DFT results

Compound, System, Theory, Remark, "Trap energy ET − EV for the +2/+1 transition, with respect to the In0.5Ga0.5As valence band [eV]"
V_As + Cl near the Al2O3/In0.5Ga0.5As(001) interface with cation termination, "In0.5Ga0.5As side, 2.0 Å from interface 1, i.e. the upper (001) face of In0.5Ga0.5As with cation termination meeting Al2O3", TASK, one site in one model; one charge is only metastable; the same calculation in HSE06 missed its lab check, 0.87